Calculated properties

crystal & symmetry & case & method & remark & result \\
\hline
ZnSnO$_{3}$ glass & - & one H2 molecule & transition-state theory on r2SCAN on r2SCAN+rVV10 geometries & not checked against measurements; a learned potential made the glass; for the intact gas, which may also react with the glass; uncertain by an order of magnitude or more; a real film may be far more permeable; in some cells one of the path's saddles is unconfirmed, so the barrier may be too low, or a lower path may be missing, or the gas reacts beyond the saddle, or the energy may include a settling of the glass & lg P at 25 °C (permeability P in mol/(m·s·Pa), dilute permeant, median over 3 cells) -46.3; lg P at 200 °C (permeability P in mol/(m·s·Pa), dilute permeant, median over 3 cells) -34.3; lg P at 400 °C (permeability P in mol/(m·s·Pa), dilute permeant, median over 3 cells) -28.2 \\
Ge(100)-(2×1), with one H on each dimer atom & - & etch step (*Ge)Ge(OH)3 + H2O(g) → *GeH + Ge(OH)4(g) (H2O breaking the last Ge-Ge back bond; once the site has reacted with 2 H2O), 1.28 nm² cell & HSE06-D3(BJ)//r2SCAN+rVV10 & its k-points omit Γ, so the gap may be too wide & theoretical band gap of the thin slab before the reaction step, including surface states 1.86 eV; slab HOMO energy vs. vacuum before the reaction step -5.09 eV; lowest unoccupied level of the slab relative to the vacuum level before reaction -3.23 eV; theoretical electronic gap of the thin slab model at the TS geometry, counting surface states 1.71 eV \\
Rh & Fm$\bar{3}$m & randomly distributed substitutional Ta on Rh sites, 12.0 defects per 100 lattice sites & GGA-PBEsol & - & smallest nearest-neighbour separation between tantalum atoms 2.76 Å; d$_{min}$(Ta–Rh) 2.54 Å; smallest nearest-neighbour separation between rhodium atoms 2.60 Å \\
clean (001)-oriented C54 TiSi$_{2}$ surface & - & I atom (bonded to Ti, and to Ti of the surface; one of 4 alike) of intact adsorbed TiI4, at a coverage of 0.64/nm² & r2SCAN on r2SCAN+rVV10 geometries & the thin slab distorts; the surface is metastable, as it has a lower form; partly dissociated, with a bond stretched by over 18% & I Bader charge (ground state) -0.56 e; Bader charge on I in the core-hole state, including the charge of the hole -0.03 e; increase in the adsorbate's Bader electron population with the core hole (an overestimate of the charge transfer) 0.60; max–min spread in initial-state I 3d5/2 chemical shifts among like atoms 0.19 eV \\
α-cristobalite SiO$_{2}$(101) with a single-silanol surface concentration of 4.9 × 10¹⁴ cm⁻² & - & reaction O-SiH3* + tBuOH → O-SiH2(OtBu)* + H2 (co-reactant's ligand exchange; following O-H* + SiH3(NiPr2) → O-SiH3* + HNiPr2; the grafted Si is bonded to one O of the surface), periodic cell with a 1.63 nm² cross section & transition-state theory on rev-vdW-DF2//r2SCAN+rVV10 & r2SCAN+rVV10 missed its lab check on barriers; a higher saddle may lie on the way & log10 surface reaction rate constant (s⁻¹, from the adsorbed state, 100 °C) -7.5; log10 surface reaction rate constant (s⁻¹, from the adsorbed state, 200 °C) -3.6; log10 surface reaction rate constant (s⁻¹, from the adsorbed state, 300 °C) -1.1; log10 surface reaction rate constant (s⁻¹, from the adsorbed state, 400 °C) 0.7 \\
InN & - & Se$_\text{N}$ & r²SCAN & - & selenium Bader net charge at a total defect charge of +1 -0.93 e \\
non-crystalline In–Ga–Zn oxide with [In]:[Ga]:[Zn] = 1:1:4 & - & Ga atom (bonded to 4 O; 1.84 Å from the defect) at an O vacancy (charge +2; the missing O was bonded to 1 Ga and 3 Zn; nearest metals Ga at 1.8 Å, Zn at 2.0 Å, Zn at 2.3 Å, Zn at 2.5 Å and Ga at 2.9 Å) & r²SCAN & such values missed their lab check; a learned potential made the glass & ⁷¹Ga NMR quadrupolar coupling parameter C_Q -23.2 MHz; quadrupole asymmetry parameter η 0.80 \\
AlSb & F-43m & in tension along [100], other stresses relaxed & r²SCAN & - & ε$_{trans}$ (⊥ load, ⊥ [010]) at ε$_{axial}$ = +30% -5.6 %; ε$_{trans}$ (⊥ load, ⊥ [010]) at ε$_{axial}$ = +32.5% -6.5 %; ε$_{trans}$ (⊥ load, ⊥ [010]) at ε$_{axial}$ = +33.8% -6.8 %; ε$_{trans}$ (⊥ load, ⊥ [010]) at ε$_{axial}$ = +35% -7.8 % \\
an extra O atom in amorphous TaB2 & - & mean over cells, at the highest saddle of the easiest endless path & r²SCAN & a learned potential made the glass & closest host-atom distance from O 1.75 Å; number of nearest neighbors of O 3.3 \\
bond cleavage in HCOOH* to yield HCOO* and H* on Ru(10$\bar{1}$5) with an acetylacetonate adlayer of 1.8 ligands nm⁻² & - & 1.69 nm² cell, acac: acetylacetonate & optB88-vdW//rev-vdW-DF2 & the same calculation in rev-vdW-DF2 missed its lab check on clean surfaces' barriers; the barrier may be far too high, as the path may not begin at the reactant's lowest pose & transition-state energy relative to the adsorbed reactant 0.44 eV; reverse barrier height, E$_{b}$,rev, from products at infinite separation on the surface 1.63 eV \\
SiH$_{3}$Cl adsorbed on the Cl-precovered (8.0 nm⁻²), Si-terminated (112) surface of tetragonal WSi$_{2}$ & - & simulation cell of 1.24 nm² in the surface plane & RPBE//rev-vdW-DF2 & the same calculation in rev-vdW-DF2 missed its lab check on clean surfaces; the surface itself rearranges; the layer has a lower arrangement that the search missed; may include a further rebuilding of the surface & adsorbate binding energy (negative = attractive) 0.57 eV; ΔE$_{ads}$ relative to the clean surface (positive = weaker adsorption) 0.42 eV \\
wurtzite AlN & P63mc & Cr on Al's site, charge 0, spin 3/2, about Cs symmetry, nucleus: Al with 4 N at 1.88 to 1.89 Å, 3.05 Å from the atom with the most spin & r2SCAN on HSE06 geometries & - & quadrupole coupling constant C$_{Q}$(²⁷Al) 2.11 MHz; net spin within the atom's Voronoi cell 0.004 electrons \\
hydroxylated wurtzite ZnO(0001), with 5.6 bridging OH per nm² & - & etch step *Zn + *OH + HF(g) + NH3(g) → *Zn-F + H2O(g) + NH3(g) (HF turning OH into H2O, with NH3 as the proton's relay), 1.08 nm² cell & r2SCAN+rVV10 & not checked against measurements; a better way to the gas may need less; the polar slab has an unscreened field & energy change on desorption of both gaseous product molecules 2.04 eV \\
Pd substituting for one Al atom at a depth of 4.7 Å in Al-terminated θ-CuAl$_{2}$(001) & - & - & BEEF-vdW on rescaled rev-vdW-DF2 geometries & the same calculation in rev-vdW-DF2 missed its lab check on pure metals & Pd_Al defect formation energy with chemical potentials from solid Pd and solid Al -0.80 eV \\
GaP & - & Pt$_\text{Ga}$, total magnetic moment 1 μB for q = 0 and 0 μB for q = -1 & DD-r2SCAN & the spin is unsure; a lower electronic state was found; such barriers missed their lab check, and real ones can be far lower & activation barrier for capture of an electron at charge 0, Marcus model 1.81 eV; Marcus barrier for hole capture in charge state -1 0.76 eV \\
NiSi2 & Fm-3m & Ca migration by the vacancy mechanism, on Si's site, paired with a vacancy of Si, rich limits set by the pure elements or spontaneous vacancies, ignoring other compounds & r²SCAN & this method missed its lab check; diffusion in real samples may be far faster & E$_{a}$ for diffusion, equilibrium c$_{v}$, Ni-rich 0.77 eV; E$_{a}$ for diffusion, equilibrium c$_{v}$, Si-rich 0.94 eV \\